Calculated properties

| crystal | space group | theory | electronic heat capacity coefficient γel [mJ/(mol K²)] |
|---|---|---|---|
| Nb2Cr2C3 | C2/m | PBEsol with the coupling to phonons | 12.70 |
| IrZrSi | Pnma | PBEsol with the coupling to phonons | 6.74 |